Calculated properties

| crystal | case | method | remark | result |
|---|---|---|---|---|
| Mg adatom on freestanding N-doped divacancy graphene with 4 N atoms substituted at the vacancy edge | in its adsorbed configuration | r2SCAN+rVV10 | this method missed its lab check | out-of-plane distance from the center plane of the sheet 0.05 angstrom |
| one gold atom on free-standing graphene with a six-atom hole (one ring) whose 6 rim atoms are replaced by nitrogen | in its adsorbed configuration | r2SCAN+rVV10 | this method missed its lab check | out-of-plane distance from the center plane of the sheet 0.00 angstrom |
| single Ir atom on free-standing graphene with a C monovacancy whose 3 edge atoms are substituted by N | at the transition state for crossing the sheet | r2SCAN+rVV10 | - | out-of-plane distance from the center plane of the sheet 0.01 angstrom; Bader partial charge of iridium 0.77 e; μ_Ir (Hirshfeld) 0.00 μ_B; spin moment of the whole cell (N↑ − N↓) 0 μ_B; shortest Ir–N interatomic distance 1.82 angstrom; shortest Ir–C interatomic distance 2.32 angstrom |
| one Cr atom on free-standing monolayer 1H-MoTe2 with two Te vacancies, one in each face and as close as they can be | where it lands | r2SCAN+rVV10 | this method missed its lab check | out-of-plane distance from the center plane of the sheet 2.18 angstrom |
| one Sr atom on free-standing monolayer h-BN with a four-atom hole (one N and its three neighbours) | at the transition state for passing through | r2SCAN+rVV10 | - | out-of-plane distance from the center plane of the sheet 0.53 angstrom; Bader partial charge of strontium 1.65 e; μ_Sr (Hirshfeld) 0.00 μ_B; spin moment of the whole cell (N↑ − N↓) 0 μ_B; shortest Sr–N interatomic distance 2.57 angstrom; shortest Sr–B interatomic distance 2.88 angstrom |
| single Nb atom on suspended graphene with a hexavacancy (one C6 ring missing) whose 6 rim atoms are each saturated with one F | in its adsorbed configuration | r2SCAN+rVV10 | this method missed its lab check | out-of-plane distance from the center plane of the sheet 1.89 angstrom |
| one Cu atom on free-standing graphene with a four-atom hole (one C and its three neighbours) whose 6 rim atoms each carry one H | at the transition state for passing through | r2SCAN+rVV10 | - | out-of-plane distance from the center plane of the sheet 0.62 angstrom; Bader partial charge of copper 0.59 e; μ_Cu (Hirshfeld) 0.03 μ_B; spin moment of the whole cell (N↑ − N↓) 1 μ_B; shortest Cu–H interatomic distance 1.82 angstrom; shortest Cu–C interatomic distance 2.03 angstrom |
| single Rh atom on freestanding pristine monolayer 1T-HfS2 | in its adsorbed configuration | r2SCAN+rVV10 | this method missed its lab check | out-of-plane distance from the center plane of the sheet 2.03 angstrom |
| lone Ta atom on a substrate-free pristine 1H-MoTe2 single layer | at the transition state for crossing the sheet | r2SCAN+rVV10 | the top is a crossing of two electronic states | out-of-plane distance from the center plane of the sheet 2.97 angstrom; Bader partial charge of tantalum 0.76 e; shortest Ta–Te interatomic distance 2.59 angstrom; shortest Ta–Mo interatomic distance 2.93 angstrom; structural deformation energy of the sheet 1.00 eV |
| free-standing monolayer 1H-MoS2 with one Re_Mo substitutional defect and one adsorbed K atom | at the transition state for crossing the sheet | r2SCAN+rVV10 | - | out-of-plane distance from the center plane of the sheet 0.00 angstrom; Bader partial charge of potassium 0.59 e; μ_K (Hirshfeld) 0.00 μ_B; spin moment of the whole cell (N↑ − N↓) 0 μ_B; shortest K–Re interatomic distance 2.30 angstrom; shortest K–S interatomic distance 2.56 angstrom |
| single Re atom on freestanding pristine monolayer 1T-TiS2 | at the transition state for crossing the sheet | r2SCAN+rVV10 | - | out-of-plane distance from the center plane of the sheet 0.28 angstrom; Bader partial charge of rhenium 0.71 e; μ_Re (Hirshfeld) 0.03 μ_B; spin moment of the whole cell (N↑ − N↓) 1 μ_B; shortest Re–S interatomic distance 2.29 angstrom; shortest Re–Ti interatomic distance 2.55 angstrom |
| single Ta atom on freestanding pristine monolayer 1T-HfSe2 | in its adsorbed configuration | r2SCAN+rVV10 | this method missed its lab check | out-of-plane distance from the center plane of the sheet 2.27 angstrom |
| one Ir atom on free-standing pristine monolayer 1H-WSe2, at 6% biaxial tension | at its deepest site | r2SCAN+rVV10 | - | out-of-plane distance from the center plane of the sheet 0.00 angstrom; Bader partial charge of iridium -0.20 e; μ_Ir (Hirshfeld) 0.06 μ_B; spin moment of the whole cell (N↑ − N↓) 1 μ_B; shortest Ir–Se interatomic distance 2.44 angstrom; shortest Ir–W interatomic distance 2.50 angstrom |
| one molybdenum atom on an unsupported, defect-free monolayer of GaSe | at its energetically most favourable site | r2SCAN+rVV10 | - | out-of-plane distance from the center plane of the sheet 0.00 angstrom; Bader partial charge of molybdenum 0.19 e; μ_Mo (Hirshfeld) 1.28 μ_B; spin moment of the whole cell (N↑ − N↓) 2 μ_B; shortest Mo–Ga interatomic distance 2.54 angstrom; shortest Mo–Se interatomic distance 2.86 angstrom |
| Mn adatom on freestanding O-doped divacancy graphene with 4 O atoms substituted at the vacancy edge | at the transition state for crossing the sheet | r2SCAN+rVV10 | - | out-of-plane distance from the center plane of the sheet 0.34 angstrom; Bader partial charge of manganese 1.38 e; μ_Mn (Hirshfeld) 3.46 μ_B; spin moment of the whole cell (N↑ − N↓) 3 μ_B; shortest Mn–O interatomic distance 1.80 angstrom; shortest Mn–C interatomic distance 1.92 angstrom |
| lone indium atom on a free-standing one-layer 1T-SnS2 membrane with two S vacancies, one in each face and as near each other as possible | at the transition state for crossing the sheet | r2SCAN+rVV10 | - | out-of-plane distance from the center plane of the sheet 0.33 angstrom; Bader partial charge of indium 0.48 e; μ_In (Hirshfeld) 0.01 μ_B; spin moment of the whole cell (N↑ − N↓) 1 μ_B; shortest In–Sn interatomic distance 2.64 angstrom; structural deformation energy of the sheet 2.85 eV |
| isolated Ca atom on substrate-free 1H-MoS2 single layer with two side-by-side through-thickness S divacancies | at the transition state for crossing the sheet | r2SCAN+rVV10 | - | out-of-plane distance from the center plane of the sheet 0.00 angstrom; Bader partial charge of calcium 1.20 e; μ_Ca (Hirshfeld) 0.13 μ_B; spin moment of the whole cell (N↑ − N↓) 2 μ_B; shortest Ca–Mo interatomic distance 2.37 angstrom; shortest Ca–S interatomic distance 2.81 angstrom |
| one Co atom on free-standing graphene with a four-atom hole (one C and its three neighbours) whose 6 rim atoms each carry one H | at the transition state for passing through | r2SCAN+rVV10 | - | out-of-plane distance from the center plane of the sheet 0.60 angstrom; Bader partial charge of cobalt 0.69 e; μ_Co (Hirshfeld) 1.35 μ_B; spin moment of the whole cell (N↑ − N↓) 1 μ_B; shortest Co–C interatomic distance 1.97 angstrom; structural deformation energy of the sheet 0.76 eV |
| one Zn atom on free-standing pristine monolayer 1T-HfSe2 | where it lands | r2SCAN+rVV10 | this method missed its lab check | out-of-plane distance from the center plane of the sheet 4.04 angstrom |
| one Ir atom on free-standing monolayer 1H-MoSe2 with two Se vacancies, one in each face and as close as they can be | at the transition state for passing through | r2SCAN+rVV10 | - | out-of-plane distance from the center plane of the sheet 0.15 angstrom; Bader partial charge of iridium -0.73 e; μ_Ir (Hirshfeld) 0.10 μ_B; spin moment of the whole cell (N↑ − N↓) 1 μ_B; shortest Ir–Mo interatomic distance 2.29 angstrom; structural deformation energy of the sheet 3.29 eV |
| one Ti atom on free-standing graphene with a four-atom vacancy (one C plus its three nearest neighbours removed) whose 6 rim atoms each carry one H | at its energetically most favourable site | r2SCAN+rVV10 | - | out-of-plane distance from the center plane of the sheet 0.43 angstrom; Bader partial charge of titanium 1.23 e; μ_Ti (Hirshfeld) 1.83 μ_B; spin moment of the whole cell (N↑ − N↓) 2 μ_B; shortest Ti–C interatomic distance 2.19 angstrom |
| one V atom on free-standing pristine monolayer 1T-HfS2 | where it lands | r2SCAN+rVV10 | this method missed its lab check | out-of-plane distance from the center plane of the sheet 2.29 angstrom |
| lone iron atom on a free-standing one-layer 1T-ZrS2 membrane with two S vacancies, one in each face and as near each other as possible | at the transition state for crossing the sheet | r2SCAN+rVV10 | - | out-of-plane distance from the center plane of the sheet 0.00 angstrom; Bader partial charge of iron 0.08 e; shortest Fe–S interatomic distance 2.21 angstrom; shortest Fe–Zr interatomic distance 2.58 angstrom; structural deformation energy of the sheet 0.93 eV |
| individual Ar atom on a defect-free, free-standing trigonal prismatic (1H) MoSe2 monolayer | at the equilibrium physisorption geometry | r2SCAN+rVV10 | - | vertical distance from the central plane of the sheet 5.01 angstrom; AIM atomic charge q(Ar) -0.01 e; distance from the guest Ar to the nearest Se atom in the sheet 3.85 angstrom; largest atomic shift in the 2D host lattice 0.00 angstrom; magnetic moment from the integrated net spin density 0.00 μ_B |